{"compound": "AlB2-type B2Hf", "space_group": "P6/mmm, no. 191", "method": "MS2", "near-Fermi-level density of states (DOS, window half-width ≈ 0.4 eV) [states/eV per atom]": 0.092}
{"compound": "GeTaV", "space_group": "P3m1, no. 156", "method": "PBEsol", "incompressibility [GPa]": 167}